| Formula | System | Theory | Remark | Result |
|---|---|---|---|---|
| CH2CNHC adsorbed on Ru(0001) | - | RPBE//rev-vdW-DF2 | the same calculation in rev-vdW-DF2 missed its lab check | E_form (ref. CH4(g), NH3(g), H2(g)) 4.68 eV |
| C atom adsorbed on the Co/Si-terminated (100) surface of CoSi | - | rev-vdW-DF2 | this method missed its lab check; the surface itself rearranges | formation energy ΔEf with respect to gaseous CH4 and H2 2.56 eV |
| molecular N2 at an interstitial site in a-Ga-Zn-O (Ga:Zn atomic ratio 5:1) | at a site beside a void where it rests at charge 0 as an N2 molecule, with N bonded to no metal, and N bonded to Zn at 2.44 Å, Fermi level at the conduction band minimum, against N2 gas | DD-PBE0 | a learned potential made the glass; not checked against measurements; without dispersion; one site in one model | defect formation energy, q = 0 1.97 eV |
| CN on N-precovered Rh(111) (6.0 N/nm²) | 1.01 nm² cell | optB88-vdW//rev-vdW-DF2 | the same calculation in rev-vdW-DF2 missed its lab check on clean surfaces; the layer has a lower arrangement that the search missed | E_form (ref. CH4(g), NH3(g), H2(g)) 2.65 eV; change in adsorption energy relative to the clean surface (positive = weaker binding) 0.46 eV |
| NH adsorbed on Si-terminated ZrSi2(021) (axes c < a < b) | - | r2SCAN+rVV10//rev-vdW-DF2 | the same calculation in rev-vdW-DF2 missed its lab check | formation energy ΔEf with respect to gaseous NH3 and H2 -0.97 eV |
| one added water molecule (whole or as two hydroxyls) in amorphous InGaZnO4 | at a site beside a void where it rests at charge 0 as two hydroxyls, with O bonded to Ga at 1.96 Å, Zn at 2.12 Å, In at 2.40 Å, and O bonded to Ga at 1.98 Å, Zn at 1.99 Å, Fermi level at the conduction band minimum, against water vapour | DFT-HSE06 | a learned potential made the glass; not checked against measurements, and a related check on crystals missed; without dispersion; one site in one model | defect formation energy, q = 0 -0.79 eV |
| CH2COH on Ir(111) | - | r2SCAN+rVV10//rev-vdW-DF2 | the same calculation in rev-vdW-DF2 missed its lab check | E_form (ref. CH4(g), H2O(g), H2(g)) 1.68 eV |
| a C vacancy near the interface of SiO2 on the polar faces of 4H-SiC | 3.8 Å into the 4H-SiC from interface 1, the Si face, (0001), of 4H-SiC against SiO2, at a site bonded to 4 Si, Fermi level at the VBM of 4H-SiC, against graphite | HISS | one site in one model; not checked against measurements | formation energy (q = +2) 1.56 eV; formation energy (q = +1) 3.29 eV; formation energy (q = 0) 5.24 eV; formation energy (q = -1) 8.27 eV; formation energy (q = -2) 11.30 eV |
| SiHF on Mo(321) | - | rev-vdW-DF2 | this method missed its lab check | E_form (ref. HF(g), SiH4(g), H2(g)) -3.29 eV |
| Hf(N(CH3)2)3N adsorbed on Hf/N-terminated HfN(100) | - | rev-vdW-DF2 | this method missed its lab check; the program warned about an electronic state | formation energy ΔEf with respect to solid hafnium and gaseous CH4, NH3 and H2 0.33 eV |
| CH3N(C)CHCN(CH)CH3 on Co(0001) | - | rev-vdW-DF2 | this method missed its lab check | E_form (ref. CH4(g), NH3(g), H2(g)) 6.99 eV |
| molecular O2 at an interstitial site in a-In-Zn-O (In:Zn atomic ratio 5:1) | at a site beside a void where it rests at charge 0 as a triplet O2 molecule, with O bonded to In at 2.37 Å, In at 2.44 Å, and O bonded to no metal, Fermi level at the conduction band minimum, against O2 gas | HISS | a learned potential made the glass; not checked against measurements, and a related check on crystals missed; without dispersion; one site in one model | defect formation energy, q = 0 1.17 eV; defect formation energy, q = -2 0.20 eV |